Computed values

[transition-state theory on HSE06-D3(BJ)//r2SCAN+rVV10 (no better than guessing on published processes)] (2×1)-reconstructed Si(100) with each dimer atom capped by a single H compared with amorphous SiO₂ bearing 4.1 OH/nm², initial uptake of tricarbonyl(trimethylenemethane)ruthenium after the inhibitor trimethoxy(propyl)silane (100 Pa; a layer with a one-molecule gap in each cell wherever it stays), precursor at 10 Pa (remark: r2SCAN+rVV10 missed its lab check on sticking probabilities; first steps on ideal surfaces, not a film's selectivity; one patch of a glass that a learned potential made; the reference surface relaxed to a lower form; the slab has a lower form; this approach missed its lab check on selectivity; uptake on H-terminated Si is rough): common logarithm of the H-terminated Si to SiO₂ uptake-rate ratio at T = 150 °C = -9.4